Simulation summary

Calculations on triclinic (NH4)2Cu2P6O18·8H2O in P-1, No. 2 with r²SCAN+U+rVV10 yield a mean atoms-in-molecules (AIM) charge on N of -1.18 e, a mean atoms-in-molecules (AIM) charge on H of 0.60 e, a mean atoms-in-molecules (AIM) charge on Cu of 1.38 e, a mean atoms-in-molecules (AIM) charge on P of 3.86 e and a mean atoms-in-molecules (AIM) charge on O of -1.46 e. With r²SCAN+rVV10, we obtain for C4H10CaN8O6 in P-1 a mean atoms-in-molecules (AIM) charge on Ca of 1.68 e, a mean atoms-in-molecules (AIM) charge on C of 1.44 e, a mean atoms-in-molecules (AIM) charge on O of -1.28 e, a mean atoms-in-molecules (AIM) charge on N of -0.64 e and a mean atoms-in-molecules (AIM) charge on H of 0.53 e.